TaInF6 (Fm-3m, no. 225) was studied in r²SCAN, where its enthalpy of formation equals -3.1 eV atom⁻¹.
YNiAl2 (Cmcm, no. 63) was studied in LDA, where its enthalpy of formation equals -0.7 eV atom⁻¹.
Mg4RhAu (P4/mmm, no. 123) was studied in r²SCAN, where its enthalpy of formation equals -0.4 eV atom⁻¹.
Within GGA-PBEsol, ordered Sr0.5Ca0.5Te3 (P-4, no. 81) is found to have an enthalpy of formation of -0.8 eV atom⁻¹.